Simulation summary

* Fe₅Mn₂ (space group P-1): r2SCAN (remark: not an altermagnet) spin polarisation of a current along its best direction 0.00 %, largest altermagnetic splitting 0.00 eV, mean altermagnetic splitting 0.000 eV
* Fe₂O₁₁V₃Zn (space group P-1): r2SCAN+U (remark: not an altermagnet) spin polarisation of a current along its best direction 0.00 %, largest altermagnetic splitting 0.00 eV, mean altermagnetic splitting 0.000 eV
* ZnFeO(PO4) (space group C2/c): r2SCAN+U (remark: not an altermagnet) spin polarisation of a current along its best direction 0.00 %, largest altermagnetic splitting 0.00 eV, mean altermagnetic splitting 0.000 eV
* FeGeO₅V (space group C2/c): r2SCAN+U (remark: not an altermagnet) spin polarisation of a current along its best direction 0.00 %, largest altermagnetic splitting 0.00 eV, mean altermagnetic splitting 0.000 eV
* GeO₄Tc (space group P2/c): r2SCAN (remark: not an altermagnet) spin polarisation of a current along its best direction 0.00 %, largest altermagnetic splitting 0.00 eV, mean altermagnetic splitting 0.000 eV
* O₇Ru₂Tb₂ (space group Fd-3m): r2SCAN (remark: not an altermagnet, but too close in energy to one to be ranked) spin polarisation of a current along its best direction 0.00 %, largest altermagnetic splitting 0.00 eV, mean altermagnetic splitting 0.000 eV
* Fe₂Ta (space group Fd-3m): r2SCAN (remark: not an altermagnet) spin polarisation of a current along its best direction 0.00 %, largest altermagnetic splitting 0.00 eV, mean altermagnetic splitting 0.000 eV
* Al₂Fe (space group Fddd): r2SCAN (remark: not an altermagnet) spin polarisation of a current along its best direction 0.00 %, largest altermagnetic splitting 0.00 eV, mean altermagnetic splitting 0.000 eV